gaseous BS, name: boron monosulfide by ωB97M-V//ωB97X-D3(BJ) -> B 2s share of the extra electron's orbital in the relaxed anion 45 %, B 2p share of the extra electron's orbital in the relaxed anion 34 %, S 3p share of the extra electron's orbital in the relaxed anion 12 %, share of the extra electron's orbital in the relaxed anion that lies outside the free atoms' occupied shells 9 %, root-mean-square radius of the extra electron's orbital in the relaxed anion 1.6 Å
gaseous BBr2, name: boron dibromide by ωB97M-V//ωB97X-D3(BJ) -> B 2s share of the extra electron's orbital in the relaxed anion 41 %, Br 4p share of the extra electron's orbital in the relaxed anion 27 %, B 2p share of the extra electron's orbital in the relaxed anion 26 %, share of the extra electron's orbital in the relaxed anion that lies outside the free atoms' occupied shells 6 %, root-mean-square radius of the extra electron's orbital in the relaxed anion 1.9 Å
gaseous BCl2(AsH3), name: (arsine)dichloroboron by ωB97M-V//ωB97X-D3(BJ) -> B 2s share of the extra electron's orbital in the relaxed anion 36 %, B 2p share of the extra electron's orbital in the relaxed anion 22 %, Cl 3p share of the extra electron's orbital in the relaxed anion 17 %, H 1s share of the extra electron's orbital in the relaxed anion 11 %, share of the extra electron's orbital in the relaxed anion that lies outside the free atoms' occupied shells 8 %, root-mean-square radius of the extra electron's orbital in the relaxed anion 2.2 Å